{"compound": "BiAlCa2O6", "space_group": "I4/m, no. 87", "method": "OFR2", "remark": "doubtful", "harmonic average of the effective mass of holes over crystal directions [m_0]": 1.916}
{"compound": "AlYBaO4", "space_group": "Imma, no. 74", "system": "in the unit cell of BaScAlO4", "method": "DFT-PBEsol", "harmonic average of the effective mass of holes over crystal directions [m_0]": 1.153}
{"compound": "CaNaP", "space_group": "F-43m, no. 216", "method": "N12", "remark": "doubtful", "harmonic average of the effective mass of holes over crystal directions [m_0]": 3.544}
{"compound": "Ag2SrSe2", "space_group": "C2/c, no. 15", "method": "DFT (LDA)", "harmonic average of the effective mass of holes over crystal directions [m_0]": 0.586}
{"compound": "ordered Zn0.5Cd0.5S2", "space_group": "P21/c, no. 14", "method": "DFT-PBEsol", "harmonic average of the effective mass of holes over crystal directions [m_0]": 0.445, "arithmetic mean of the Voigt and Reuss shear moduli [GPa]": 31.38, "E_Hill [GPa]": 82.57, "isotropic Poisson ratio (VRH)": 0.316, "vL (polycrystal) [km/s]": 5.082}
{"compound": "Cd3STe2", "space_group": "Imm2, no. 44", "method": "SOGGA", "harmonic average of the effective mass of holes over crystal directions [m_0]": 0.156}
{"compound": "cristobalite-type GeO2", "space_group": "P41212, no. 92", "system": "biaxial ε∥ = +0.8%, (100) plane", "method": "AK13", "harmonic average of the effective mass of holes over crystal directions [m_0]": 3.597}
{"compound": "C4H7BrINS2", "space_group": "Cc", "method": "DFT-PBEsol", "harmonic average of the effective mass of holes over crystal directions [m_0]": 2.502}